DFT results

crystal & symmetry & functional & remark & result & measured \\
\hline
chalcopyrite silver thioaluminate & - & DFT-r2SCAN & - & density 3.903 g/cm³; mean distance to the nearest neighbour 2.333 Å; lattice constant a 5.723 Å; lattice constant c 10.34 Å; mean distance from the Ag site to its 4 nearest neighbours 2.564 Å & density = 3.94 g/cm³ (chalcopyrite), a = 5.707, c = 10.28 Å (chalcopyrite, 298 K) \\
zinc tin trioxide (ZnSnO3) & C2/m & DFT (LDA) & doubtful: it includes the strain energy of another functional's geometry & energy of formation -1.87 eV per atom & - \\